MgPb2I6 (space group C2/m) | rVV10 | reciprocal of the direction-averaged inverse hole effective mass 0.663 m0 | Hill shear modulus 6.81 GPa | Hill-averaged Young's modulus 18.02 GPa | Poisson's ratio (Hill) 0.323
RbK2AgO2 (space group I4/mmm) | r2SCAN | reciprocal of the direction-averaged inverse hole effective mass 2.333 m0
Rb4AuI2Cl (space group P2/m) | r2SCAN (remark: doubtful) | reciprocal of the direction-averaged inverse hole effective mass 2.208 m0
Y2ScInN4 (space group I4/mmm) | r2SCAN | reciprocal of the direction-averaged inverse hole effective mass 0.340 m0
Ba2MgS3 (space group Immm) | PBEsol (remark: doubtful) | reciprocal of the direction-averaged inverse hole effective mass 0.728 m0
Na2MoO2Te2 (space group C2/c) | r2SCAN (remark: doubtful) | reciprocal of the direction-averaged inverse hole effective mass 1.149 m0
InZrF5 (space group Imm2) | r2SCAN (remark: doubtful) | reciprocal of the direction-averaged inverse hole effective mass 1.599 m0
Mg2CdTeO6 (space group R3) | PBEsol+D3 | reciprocal of the direction-averaged inverse hole effective mass 1.803 m0
Mg2Cd2ZnSe5 (space group Imm2) | vdW-DF3-opt2 | reciprocal of the direction-averaged inverse hole effective mass 0.666 m0
HgPb2Br4 (space group C2/m) | PBEsol | reciprocal of the direction-averaged inverse hole effective mass 0.318 m0 | Hill shear modulus 4.67 GPa | Hill-averaged Young's modulus 12.15 GPa | Poisson's ratio (Hill) 0.300 | longitudinal wave velocity of the polycrystalline aggregate 1.645 km s⁻¹
Ba2ScAsO6 (space group Fm-3m) | PBEsol (remark: doubtful) | reciprocal of the direction-averaged inverse hole effective mass 1.204 m0
YLu2ScO6 (space group P1) | PBEsol (remark: doubtful) | reciprocal of the direction-averaged inverse hole effective mass 1.591 m0
BaSr2I6 (space group R-3m) | r2SCAN | reciprocal of the direction-averaged inverse hole effective mass 0.816 m0
Sc3InO6 (space group R-3) | AM05 (remark: doubtful) | reciprocal of the direction-averaged inverse hole effective mass 2.513 m0
MgV2Cl6 (space group C2/m) | HSE06+D3(BJ) (remark: not the ground state; doubtful) | reciprocal of the direction-averaged inverse hole effective mass 5.270 m0
Nb3VO10 (space group Pm) | r²SCAN+D3(BJ) (remark: doubtful) | reciprocal of the direction-averaged inverse hole effective mass 3.564 m0
Sr2GeSe3 (space group P-3m1) | PBEsol (remark: doubtful) | reciprocal of the direction-averaged inverse hole effective mass 0.922 m0
Ca3AsIBr2 (space group P4/mmm) | WC | reciprocal of the direction-averaged inverse hole effective mass 0.335 m0
Cu2NiSiO4 (space group P2/m) | HSE06 | reciprocal of the direction-averaged inverse hole effective mass 1.284 m0 | maximum site-projected spin moment 1.710 μB
InAl3P2Sb2 (space group P-4m2) | r2SCAN | reciprocal of the direction-averaged inverse hole effective mass 0.235 m0
LuScCu2O2Se2 (space group P4mm) | PBEsol+U+D3(BJ)-ATM (remark: doubtful) | reciprocal of the direction-averaged inverse hole effective mass 0.442 m0
MgGa2SiSb4 (space group I-42m) | r²SCAN+D3(BJ)-ATM | reciprocal of the direction-averaged inverse hole effective mass 0.121 m0
NaBaSF (space group P4/nmm) | N12 (remark: doubtful) | reciprocal of the direction-averaged inverse hole effective mass 1.252 m0
BaZrPb2O6 (space group P4mm) | r2SCAN (remark: doubtful: two programs disagree under PBEsol) | reciprocal of the direction-averaged inverse hole effective mass 0.778 m0